Computed values

crystal	symmetry	case	method	remark	result
one niobium atom incorporated on the iridium sublattice of IrSi at 3.5 Å below the silicon-terminated (011) face	-	axes b < a < c	rev-vdW-DF2	-	height h of Nb above the top atoms of the bare surface -3.31 angstrom; Nb displacement from the ideal lattice site 0.21 angstrom; nearest Nb–Si separation 2.59 angstrom; nearest Nb–Ir separation 2.69 angstrom; Bader charge of the niobium atom 1.18 e; maximum atomic displacement d_max in the host 0.29 angstrom
gaseous AsH2(hmds)	-	name: (bis(trimethylsilyl)amino)arsine	G0W0@ωB97X-D3(BJ)//ωB97X-D3(BJ)	not checked against measurements	ionisation energy of occupied level 15, counted from the highest, degenerate levels grouped 21.9 eV; ionisation energy of occupied level 16, counted from the highest, degenerate levels grouped 22.8 eV; ionisation energy of occupied level 17, counted from the highest, degenerate levels grouped 25.5 eV
Ge(100)-(2×1) + 1 H per dimer atom + 1.6 O/nm²	-	reaction H2O(g) → O(surface) + H2(g), 1.28 nm² cell	RPBE//r2SCAN+rVV10	r2SCAN+rVV10 missed its lab check on metals; a rebuilt layer, which a real surface needn't reach	average reaction energy from zero to this coverage 0.12 eV
reaction Ir(C2H4)2(Cp)* → Ir(C2H4)(Cp)* + C2H4* on Ir(211) precovered with 4.4 CO per nm²	-	1.82 nm² cell	optB88-vdW//rev-vdW-DF2	this method puts whole depositions too far uphill; an adsorbate's ring lies on the surface, and has nearly left its metal	ΔEr (each adsorbed species calculated separately) -1.14 eV
gas-phase ion-pair formation e⁻ + PtMe3(NH2) → PtMe3⁺ + NH2⁻ + e⁻	-	-	CCSD(T)//ωB97X-D3(BJ)	not checked against measurements	thermodynamic threshold energy at 0 K 8.43 eV
diffusion of the pair of substitutional S and a vacancy on Ni sites along the Σ5 (210)[001] symmetric tilt grain boundary in CsCl-type NiAl	-	-	PBEsol	not checked against measurements	defect segregation energy with respect to bulk NiAl (negative = bound) -1.64 eV
a-InZnO (In:Zn = 1:3)	-	O atom (bonded to 4 Zn at 1.93 to 2.00 Å), defect-free, quenched sample 7	r2SCAN	such values missed their lab check; a learned potential made the glass	¹⁷O quadrupole coupling C_Q (eQV_zz/h) -1.59 MHz; quadrupolar asymmetry 0.39
pristine NiSi(010) in the Pnma setting with b as the smallest lattice parameter	-	surface Ni atom (bonded to 4 Si, and to Zr of the adsorbate; 0.1 Å below the adsorbate-free surface's top heavy atom) beside intact adsorbed Zr(NMe2)4, coverage 0.44 per nm²	RPBE ΔSCF on r2SCAN+rVV10 geometries	its lab check passed, but had no case like this; the thin slab distorts; the surface is metastable, as it has a lower form; partly dissociated, with a bond stretched by over 18%; its calibration, in a metal, may not carry over	binding energy of the Ni 2p3/2 photoemission line (zero at the Fermi level, calibrated using one measured line) 853.07 eV
α-cristobalite SiO2(101) with 4.9 single silanols per nm²	-	band of the antisymmetric C-H stretch of CH2 bonded to C and N (one mode per cell) at the reacting site after the step O-H* + Hf(NEt2)4 → O-Hf(NEt2)3* + HNEt2, 1.6 nm² cell	PBEsol	not checked against measurements; the product may have lower forms	surface-normal component of the infrared intensity per cell 0.1 km/mol
Ta2C	P-3m1	Re migration by the vacancy mechanism, on Ta's site, paired with a vacancy of Ta, rich limits set by the pure elements or spontaneous vacancies, ignoring other compounds	PBEsol on r2SCAN geometries	the same calculation in r2SCAN missed its lab check; a structure wasn't relaxed in its final electronic state; diffusion in real samples may be far faster	activation energy for diffusion including vacancy formation in the tantalum-rich limit 9.57 eV; activation energy for diffusion including vacancy formation in the carbon-rich limit 8.57 eV
reaction HF* → F* + H* on Si-terminated PtSi(011) (axes b < a < c) precovered with 5.7 F per nm²	-	1.58 nm² cell	harmonic transition-state theory on optB88-vdW//rev-vdW-DF2	the same calculation in rev-vdW-DF2 missed its lab check on clean surfaces' barriers; the surface itself rearranges; the layer rearranges into a lower form than its reference; counts from the reactant's rearranged layer; the top may be too high, as its layer is in a higher form than the reactant's	log10 k_fwd (s⁻¹) at 200 °C 0.6; log10 k_fwd (s⁻¹) at 300 °C 2.6; log10 k_fwd (s⁻¹) at 400 °C 3.9
TiN(111), with a full layer of NH in the places of the next N	-	C atom (in C4H10AlO; bonded to 3 H and Al) of the adsorbed product of the step N-H* + AlMe2(OiPr) → N-AlMe(OiPr)* + CH4, coverage 1.08 per nm²	PBEsol ΔSCF on r2SCAN+rVV10 geometries	its lab check passed, but had no case like this; an idealized termination; the product may have lower forms; the hole is probably overscreened in this small cell	binding energy of the C 1s photoemission line (zero at the Fermi level, calibrated using one measured line) 284.24 eV
half-monolayer (2×1) phase of O in triply coordinated sites on W(110)	-	Ti atom (in Cl3Ti; bonded to 3 Cl, and to 2 O of the surface) of the adsorbed product of the step TiCl4 → TiCl3* + Cl*, coverage 0.88 per nm²	r2SCAN ΔSCF on r2SCAN+rVV10 geometries	its lab check passed, but had no case like this; its calibration, in a metal, may not carry over; the product may have lower forms; less sure for a transition metal in a compound	binding energy of the Ti 2p3/2 photoemission line (zero at the Fermi level, calibrated using one measured line) 455.56 eV
amorphous GeSe2	-	reaction Ge-Se + HF → Ge-F + H-Se of one molecule with one Ge-Se bond, lowest found in a search over such bonds	r2SCAN on r2SCAN+rVV10 geometries	barely checked against measurements; a learned potential made the glass; probably about 0.2 eV too low, to judge by coupled cluster on molecules	transition-state energy relative to the gas-phase molecule and pristine glass 0.49 eV
water-induced Ti–O bond scission in aqueous Ti(OH)3-OTi(OH)3 (a molecular model of TiO2)	-	4 further explicit waters, in pure water, hydrolysis	LC-ωPBE-D3(BJ)/SMD//B3LYP-D4	this method missed its lab check; the metal has fewer neighbors than in many solids, so may react far more easily than its film; the metal may hold too few waters; ωB97M-V's barriers on metals are below measured ones; forms with a further bridge, which can be much lower, were left out	activation free energy at 25 °C (largest rise from the reactants or any earlier minimum) 38.2 kJ mol⁻¹; common logarithm of the transition-state theory (TST) rate per bond per second in pure water at 25 °C 6.1
reduced-density amorphous InGaZnO4 (ρ = 4.75 g cm⁻³)	-	O atom (bonded to 1 In and 2 Ga; 3.43 Å from the defect) at two interstitial H from a split H2 (charge 0; as one H on metal and a hydroxyl; the metals nearest to either H are Zn at 1.9 Å, In at 1.9 Å, Ga at 2.4 Å, In at 2.5 Å and Zn at 3.2 Å)	r2SCAN	such values missed their lab check; a learned potential made the glass	¹⁷O quadrupole coupling C_Q (eQV_zz/h) 5.60 MHz; quadrupolar asymmetry 0.29
an extra Mg atom in amorphous CaMgSi2O6	-	charge 0, mean over cells' lowest sites	r2SCAN	not checked against measurements; a learned potential made the glass	E_sol (ref. bulk Mg) -0.38 eV; E_sol vs. isolated Mg atom -2.09 eV
NH2NH/Ru(0001) precovered with cod at a density of 1.3 nm⁻²	-	1.59 nm² cell, cod: 1,5-cyclooctadiene	r2SCAN+rVV10//rev-vdW-DF2	the same calculation in rev-vdW-DF2 missed its lab check on clean surfaces; the clean surface's cell may differ in width	change in E_ads with respect to the pristine surface (positive = less strongly bound) 0.37 eV
aqueous oxidation of the Si-Si bond of SiH(OH)-SiH2 in the ring SiH(OH)(SiH2)3 (a cluster model of amorphous silicon) by H2O2	-	3 further explicit waters, etchant at 1 mol/L, multistep oxidation	ωB97M-V/C-PCM//B3LYP-D4	this method missed its lab check; in ωB97M-V/SMD it lies below a neighboring minimum, so is no barrier from that side	activation free energy ΔG‡ from the isolated reactants to TS1 at 25 °C (H transfer with formation of the Si-O bond) 59.0 kJ mol⁻¹
bare Cu(111) slab	-	C atom (in C8H13Pt; bonded to 3 C and Pt) of the adsorbed product of the step Pt(MeCp)Me3 → Pt(MeCp)Me2* + Me*, coverage 1.14 per nm²	r2SCAN+rVV10	the product may have lower forms	d_min(C–C) 1.42 angstrom; C-C bond length (max) 1.49 angstrom; carbon–platinum bond length 2.40 angstrom; height relative to the topmost heavy atom of the surface before adsorption 3.9 angstrom
V_O + 2F defect close to the β-Ga2O3(-201)/amorphous Al2O3 interface	-	1.1 Å into the β-Ga2O3 from interface 1	TASK	one site in one model; includes a wider rearrangement of the stack; involves a charge at which the stack's own anions bond to each other; the same calculation in HSE06 missed its lab check	(+2/0) charge transition level above the VBM of β-Ga2O3 1.23 eV
wurtzite AlN	-	vacancy-zinc pair (v_N–Zn_Al), net spin 0 μB at charge +2 and 1 μB at charge +1	r2SCAN	such values missed their lab check	emission linewidth at 0 K for electron capture by the +2 charge state 0.53 eV
Nb	Im-3m	P on Nb's site	r2SCAN	the same calculation in PBEsol missed its lab check	one third of the trace of the isotropic elastic dipole tensor, Tr(P)/3 (positive if the defect expands the lattice) -7.8 eV
CH2OH* → CH2* + OH* on Al/Ru-terminated RuAl(110)	-	-	harmonic transition-state theory on RPBE//rev-vdW-DF2	-	log10 k_fwd (s⁻¹) at 200 °C 11.6; log10 k_fwd (s⁻¹) at 300 °C 11.9; log10 k_fwd (s⁻¹) at 400 °C 12.1; log10 of the site-normalized backward rate constant in s⁻¹ at unit coverages, 300 °C 2.4
wurtzite ZnO with 8.33% Li and 8.33% Y on the cation sublattice	-	stress-free, one quasi-random Zn40Li4Y4O48 cell, single domain	PBEsol	not checked against measurements	stress-form piezoelectric constant (e33) 1.52 C/m2; stress-form piezoelectric constant (e31) -0.70 C/m2; stress-form piezoelectric constant (e15) -0.50 C/m2; effective thin-film piezoelectric coefficient e31,f -1.62 C/m2
a-InZnO (In:Zn = 1:5)	-	Zn atom (bonded to 4 O; 3.57 Å from the defect) at an O vacancy holding one H (charge -1; as H on metal; the missing O was bonded to 1 In and 3 Zn; nearest metals Zn at 1.8 Å, Zn at 2.0 Å, Zn at 2.2 Å, In at 2.7 Å and Zn at 3.0 Å)	HSE06 on r2SCAN geometries	such values missed their lab check; a learned potential made the glass; it may ionize in a larger cell; metals trap two of the electrons, and in HSE06 such forms are almost never as stable as charge +1; includes a lasting rearrangement of the glass	C_Q(⁶⁷Zn) 15.4 MHz
bare GaAs(110)	-	surface As atom (bonded to 3 Ga, and to W of the adsorbate; 0.3 Å below the adsorbate-free surface's top heavy atom) beside the adsorbed product of the step WF6 → WF5* + F*, coverage 0.74 per nm²	r2SCAN ΔSCF on r2SCAN+rVV10 geometries	its lab check passed, but had no case like this; the product may have lower forms; less sure, as electrons probably drifted into a level that the hole pulls down	As 3d5/2 chemical shift referenced to the substrate's own As 3d5/2 line 0.22 eV; final-state relaxation term in BE(As 3d5/2) − BE(substrate As 3d5/2) 0.09 eV
reaction SiH2I2* → SiH2I* + I* on Ni-terminated δ-Ni2Si(100) (axes b < a < c) precovered with 2.9 CH2CHCH2 per nm²	-	1.05 nm² cell	harmonic transition-state theory on RPBE//rev-vdW-DF2	the layer rearranges into a higher form than its reference, and a lower one may exist; it may split as it lands; the barrier may be too high, as the path starts above the reactants' lowest state; the saddle has no imaginary mode on a rigid slab; the barrier may be too low, as DFT didn't follow the whole path	log10 k_fwd (s⁻¹) at 200 °C -1.6; log10 k_fwd (s⁻¹) at 300 °C 0.8; log10 k_fwd (s⁻¹) at 400 °C 2.5
reaction MoCp(CO)2(NO)* + O* → Mo(CO)2(NO)* + cyclo[CH(O)CHCHCHCH]* on Mo(111)	-	-	harmonic transition-state theory on optB88-vdW//rev-vdW-DF2	the same calculation in rev-vdW-DF2 missed its lab check on barriers; an adsorbate's ring lies on the surface, and has nearly left its metal; the path's real top is probably higher; only an estimate, as no saddle converged	log10(kf/s⁻¹) at 200 °C, per site at unit coverages -12.1; log10(kf/s⁻¹) at 300 °C, per site at unit coverages -7.9; log10(kf/s⁻¹) at 400 °C, per site at unit coverages -5.0
InSb (F-43m) with Sn on 6.25% of the In sites (9.0×10²⁰ cm⁻³)	-	periodic array of neutral dopants, at the undoped r2SCAN+rVV10 lattice, no spin-orbit coupling	HSE06 on r2SCAN geometries	not checked against measurements; the sampled k-points may miss some valleys	EF − EC (undoped host with the same number of electrons in jellium) 1.131 eV
gas-phase reaction W(CO)5(PH3) → W(CO)5 + PH3	-	-	ωB97M-V//PBE0-D3(BJ)	this method missed its lab check	Gibbs energy change on reaction at 700 K and 1 bar 56 kJ mol⁻¹
monoclinic ZrO2	-	vacancy-lanthanum pair (v_O–La_Zr), charge +2, spin 1/2, on the O site with 3 Zr at a mean 2.09 Å, about C1 symmetry, nucleus: O with 3 Zr at 2.04 to 2.16 Å, 2.77 Å from the atom with the most spin	HSE06	-	isotropic hyperfine interaction with the oxygen-17 nucleus -6.65 MHz; electron–nuclear dipolar coupling constant T for ¹⁷O (A∥ = A_iso + 2T) -6.71 MHz; electric quadrupole interaction constant eQV_zz/h of O-17 -0.90 MHz; η_EFG 0.70; spin-up minus spin-down electron count in the atom's Voronoi cell 0.038 electrons; local s-channel spin population (PAW-sphere projection) 0.001 electrons